DFT results

formula, space group, system, theory, result
HfTi3Ta4Si4, "Amm2, no. 38", -, PET-OMAD-S (machine-learned potential), compression modulus 156 GPa
Ta2NbSi2(100) slab, "P4/mbm, no. 127", 10.0 Å film, PBEsol, workfunction 4.54 eV
CsB2TaO6, "Pmn2_1, no. 31", "hafnium-on-tantalum substitution (HfTa), 1 in 4", r2SCAN, total magnetization of the cell 1 μB; maximum atom-resolved spin moment 0.757 μB
Ba2HgAsSb, P21/m, -, PBEsol, frequency of the lowest Γ-point optical mode (negative values denote imaginary frequencies) 29.45 1/cm
Ba2Ti3Se8(110) slab, "C2/m, no. 12", 13.2 Å film, r2SCAN, "calculated direct gap E_g,dir 1.052 eV"
A15 Nb3Ir, -, "silicon-on-iridium substitution (SiIr), 25% Si", PBEsol+DMFT, largest lasting magnetic moment of any d shell in the paramagnetic regime 0.109 μB; largest instantaneous d-shell magnetic moment 1.726 μB
BaAu2InBi, "I-4m2, no. 119", "gallium-on-indium substitution (GaIn), 1 in 5", HSE06, D(E) averaged from about 0.4 eV below to about 0.4 eV above E_F 0.402 states/eV per atom
Y6RhZn, "C2/m, no. 12", -, PBEsol, D(E) averaged from about 0.4 eV below to about 0.4 eV above E_F 1.219 states/eV per atom